Task: estimate the DFT (LDA) result for AsGa3Sb2 (space group #156) (biaxial ε∥ = +1%, (0001) plane).
Answer: theoretical band gap 0.00 eV

Task: estimate the DFT (r2SCAN) result for ordered Ge0.5Si0.5O2 (space group #173) (12 GPa).
Answer: theoretical smallest direct gap 5.479 eV

Task: estimate the DFT-PBE result for CoCu5Sn6 (space group #148) (biaxial ε∥ = -3%, (0001) plane).
Answer: density of states within about 0.4 eV of the Fermi energy 0.408 states/eV per atom, total energy per atom referenced to zero strain 17.89 meV/atom and mean in-plane stress (negative in compression) -5.087 GPa

Q: What does MACE-MPA-0 (machine-learned potential) give for Sc3InAlN5 (space group R3m)?
A: The bulk modulus is 200 GPa.

Q: What does SevenNet-l3i5+D3(BJ) (machine-learned potential) give for Mg4ZnO5 (space group Immm) (remark: without LO-TO splitting)?
A: The top zone-centre optical mode is 602 cm^-1.

Task: estimate the DFT-PBEsol result for vacancy-ordered double perovskite Rb2SnCl6 (space group Fm-3m) (-3% uniaxial strain along [110]).
Answer: static dielectric constant κ 7.6

Q: What does DFT-PBEsol give for alarsite (AlAsO4) (remark: doubtful)?
A: The hole conductivity effective mass (directional harmonic mean) is 4.008 m_e.

Task: estimate the PET-OMat-S (machine-learned potential) result for Mn2Ni5Pt (space group #47) (uniaxial strain ∥ [100]: +2%, transverse dimensions constant).
Answer: total energy per atom referenced to zero strain 3.561 meV/atom and uniaxial tensile stress (negative in compression) 4.718 GPa

Q: What does PET-OMat-S (machine-learned potential) give for CuZnS2 (space group C2/m)?
A: The average volume per atom is 17.1 Å^3/atom.

Task: estimate the DFT (LDA) result for 3C-CSi (space group #216) (remark: doubtful: it includes the strain energy of another functional's geometry).
Answer: structural energy difference relative to the P63mc form -0.82 meV/atom

Task: estimate the DFT (LDA) result for ordered Ga0.4Al0.6P0.4As0.6 (space group #160) (ε_[1-100] = +1%, uniaxial).
Answer: hole conductivity effective mass (directional harmonic mean) 0.204 m_e

Task: estimate the PET-OMat-S (machine-learned potential) result for Ni2PtRu (space group #166).
Answer: enthalpy of formation 0.04 eV/atom

Task: estimate the MACE-MPA-0 (machine-learned potential) result for Al3Hf3Ta2 (space group #193).
Answer: bulk modulus 138 GPa

Task: estimate the DFT-PBE result for Rb2BrI (space group P4/mmm).
Answer: average volume per atom 48.2 Å^3/atom

Q: What does DFT-PBE give for Y2InN3 (space group C2/m) (remark: doubtful: it includes the strain energy of another functional's geometry)?
A: The total-energy difference E − E(ordered Immm) is -1.832 meV/atom.

Q: What does DFT-PBE give for ordered CuGa0.5Al0.5Se2 (space group #82) (ε_[001] = -1.5%, uniaxial)?
A: The average volume per atom is 22.4 Å^3/atom.